First-principles data

AsRuSb [P21/c, #14], (110) face, thickness t = 12.4 Å; HSE06; ionisation energy: 4.94 eV